* BaAuSF [Cmme, orthorhombic]: DFT-r2SCAN static dielectric constant κ 10.9
* Ni5SnO4(BO3)2 [Pnma, orthorhombic]: r2SCAN+U and HSE06 static dielectric constant κ 8.5
* RbY3F10 [Fm-3m]: DFT-r2SCAN static dielectric constant κ 8.3
* TbH2Br [R-3m]: r2SCAN and r2SCAN+rVV10 static dielectric constant κ 9.8